[r²SCAN] hexagonal AgYO2 (P63/mmc), at 8 GPa: one-third of the trace of the high-frequency dielectric tensor = 4.741, orientationally averaged refractive index in the long-wavelength limit = 2.177, refractive index difference ne − no = -0.086
[GGA-PBEsol] triclinic Cd2Zn2SeS3 (P1): formation energy per atom = -0.61 eV atom⁻¹
[LDA] TaPt2SSe5 (P3m1), +0.8% biaxial strain in the (0001) plane: N(E) within ~0.2 eV of EF = 0.291 states/eV per atom
[WC] monoclinic Cd2MgSe2Te (Cm), constrained to the MgZn2Se2Te lattice: theoretical direct band gap = 1.420 eV
[r²SCAN] HfNbV2N4 (P3m1): volume = 9.8 A^3/atom
[MACE-MPA-0 (machine-learned potential)] tetragonal Cu3NbMg2 (P4/mmm): bulk elastic modulus = 82 GPa
[r²SCAN] CaPbCdO2ICl (Cm): formation energy per atom = -1.79 eV atom⁻¹
[r²SCAN] monoclinic Fe2P2O7 (C2/m) (remark: doubtful: the run may have ended in a false, metastable or unconverged electronic or spin state; without LO-TO splitting): maximum zone-center phonon frequency (no LO-TO splitting) = 1154 cm⁻¹
[r²SCAN] monoclinic Ga2SSe2 (Cm): conduction-band effective mass = 0.20 m_0
[GGA-PBEsol] trigonal BiLuO2S (P3m1): conduction-band effective mass = 0.52 m_0
[HSE] rhombohedral Al2Ga2BAs5 (R3m): formation energy per atom = -0.32 eV atom⁻¹
[r²SCAN] Co4CuAgAl2 (Cmmm): theoretical Eg = 0.00 eV
[r²SCAN] monoclinic AlAgMgTe3 (Cm): lowest zone-center optical phonon frequency (negative if imaginary) = 33.96 cm⁻¹
[EV93] orthorhombic In2NaI3 (Immm): theoretical direct band gap = 2.359 eV
[EAM (force field)] tetragonal Au4Zr (I4/m): highest zone-center phonon frequency of the computed cell = 147.0 cm⁻¹
[r²SCAN] tetragonal Pd4Nb (I4/m), (001) biaxial strain, ε = -0.5%: theoretical Eg = 0.00 eV
[r2SCAN+D3(BJ)] trigonal ZrHfSe2Te2 (P-3m1): N(E) within ~0.2 eV of EF = 0.212 states/eV per atom
[r2SCAN+SOC] Heusler TiCo2Al (Fm-3m), +3.6% biaxial strain in the (001) plane: magnetic moment per atom = 0.25 μB per atom; vs lab value: unstrained TiCo2Al (Fm-3m): saturation moment per atom 0.177 μB (at 4.2 or 5 K)
[GGA-PBEsol] rhombohedral ZnAuNiSr (R3m): lowest zone-center optical phonon frequency (negative if imaginary) = 73.41 cm⁻¹
[rVV10] monoclinic Y3BiSe6 (Pm) (remark: without LO-TO splitting): maximum zone-center phonon frequency (no LO-TO splitting) = 210 cm⁻¹
[rVV10] trigonal ZnPbTe2 (P3m1): bulk elastic modulus = 24 GPa
[r²SCAN] tetragonal RhTi2 (I4/mmm): N(E) within ~0.2 eV of EF = 0.423 states/eV per atom, avg. Fermi velocity vF = 4.415 10⁵ m/s, Voigt–Reuss–Hill shear modulus = 90.88 GPa, E_VRH = 232.1 GPa, c11 = 309.1 GPa, c12 = 107.7 GPa
[r²SCAN] Be3Hg2ZnS6 (P3m1): unit-cell edge length a = 3.692 Å, lattice constant c = 19.02 Å, density ρ = 5.073 g/cm3, mean distance to the closest neighbouring atom = 2.215 Å
[GGA-PBEsol] monoclinic Ag2Lu2Ba2SeS5 (Cm): polycrystalline transverse sound velocity = 2.186 km s⁻¹, Debye temperature (elastic) = 253.5 K